First-principles data

Q: What does PET-OMAD-S (machine-learned potential) give for PtCoOSe [R3m] (-1.2% biaxial strain in the (10-10) plane)?
A: The E_strain is 3.985 meV/atom and the mean in-plane stress σ_∥ (positive = tensile) is -4.139 GPa.

Q: What does DFT (PBEsol) give for AlSc4N5 [R-3m] (+1.8% shear strain between [11-20] and [0001])?
A: The E_strain is 1.632 meV/atom and the τ_shear is 2.727 GPa.

Task: estimate the DFT-LDA result for MoWO6 [Cmcm] (-4.5% biaxial strain in the (001) plane, other dimensions held).
Answer: E_strain 102.5 meV/atom and mean in-plane stress σ_∥ (positive = tensile) -29.76 GPa

Q: What does SCC-DFTB+LJ (tight binding) give for a free-standing 2D crystal of C (-1.2% biaxial strain in its plane)?
A: The E_strain is 13.60 meV/atom and the mean in-plane 2D stress (positive = tensile) is -7.026 N/m.

Task: estimate the PET-OMAD-S (machine-learned potential) result for hexagonal TaSi2 (-1.5% uniaxial strain along [1-100]).
Answer: E_strain 3.124 meV/atom and uniaxial normal stress (compression negative) -4.787 GPa

Task: estimate the MACE-MPA-0+D3(BJ) (machine-learned potential) result for TiMgO3 [C2/m] (+1.5% biaxial strain in the (001) plane).
Answer: E_strain 3.981 meV/atom and mean in-plane stress σ_∥ (positive = tensile) 3.875 GPa

Task: estimate the PET-OMat-S (machine-learned potential) result for HfZrO4 [Pc] (+1% biaxial strain in the (001) plane).
Answer: E_strain 3.128 meV/atom and mean in-plane stress σ_∥ (positive = tensile) 4.341 GPa

Task: estimate the WC result for Na6S5O [P3] (+2% uniaxial strain along [1-100]).
Answer: E_strain 0.945 meV/atom and uniaxial normal stress (compression negative) 0.740 GPa

Task: estimate the GFN1-xTB (tight binding) result for AlGa5N6 [P3m1] (-1.5% biaxial strain in the (0001) plane).
Answer: E_strain 3.971 meV/atom and mean in-plane stress σ_∥ (positive = tensile) -3.380 GPa

Q: What does rigid-ion Morse (force field) give for Ti3SrBa2O9 [P-3m1] (-3% uniaxial strain along [11-20], other dimensions held)?
A: The E_strain is 11.81 meV/atom and the uniaxial normal stress (compression negative) is -10.39 GPa.

Task: estimate the MEAM (force field) result for hcp Co [P63/mmc] (-2% biaxial strain in the (0001) plane).
Answer: E_strain 11.04 meV/atom and mean in-plane stress σ_∥ (positive = tensile) -8.337 GPa

Q: What does Stillinger-Weber (force field) give for Zn8Cd2S8TeSe [Pm] (+1.5% uniaxial strain along [100], other dimensions held)?
A: The E_strain is 2.105 meV/atom and the uniaxial normal stress (compression negative) is 2.036 GPa.

Q: What does MACE-MPA-0+D3(BJ) (machine-learned potential) give for CaZnO2 [P-4m2] (+0.75% biaxial strain in the (001) plane)?
A: The E_strain is 0.585 meV/atom and the mean in-plane stress σ_∥ (positive = tensile) is 1.159 GPa.

Q: What does DFT (PBE) give for InScYN3 [P3m1] (+3.6% shear strain between [11-20] and [0001])?
A: The E_strain is 4.163 meV/atom and the τ_shear is 2.820 GPa.

Task: estimate the DFT (PBEsol) result for beta-Lu2Si2O7 (+1.2% uniaxial strain along [100]).
Answer: E_strain 1.164 meV/atom and uniaxial normal stress (compression negative) 2.657 GPa

Q: What does SevenNet-l3i5+D3(BJ) (machine-learned potential) give for TiHfY2O7 [Cm] (-2% biaxial strain in the (010) plane)?
A: The E_strain is 5.815 meV/atom and the mean in-plane stress σ_∥ (positive = tensile) is -2.984 GPa.